[r²SCAN] CuPdEu2P2 [P-6m2]: incompressibility = 84 GPa
[GGA-PBEsol] Al3Cu2Ti [Pm]: incompressibility = 121 GPa